Computed values

| Compound | Case | Functional | Remark | Result |
|---|---|---|---|---|
| SiH3N(CH3)2* → SiH2N(CH3)2* + H* on Co/Si-terminated CoSi(100) with 2.6 acac per nm² | 1.56 nm² cell, acac: acetylacetonate | rev-vdW-DF2 | - | Si–H distance in the transition state, breaking bond 2.18 Å; TS imaginary mode frequency with a frozen slab (absolute value) 397 cm^-1; Q_ads^TS (Bader, net) -0.19 e; ZPE correction to Ea,fwd -0.01 eV |
| GaF3(01-12) at its fivefold site | ligand transfer F* + SiCl4 → Cl* + SiFCl3, which hands Cl to a top Ga atom (originally bonded to 5 F; already with 1 Cl in place of as many F), 2.01 nm² cell | ωB97M-V//r2SCAN+rVV10 | r2SCAN+rVV10 missed its lab check on barriers; a higher saddle may lie on the way; other bonds change too; the ligand ends on another atom; the saddle covers only a later part of the step | Ea,overall (largest rise from any state to a later one, incl. desorption) 0.33 eV |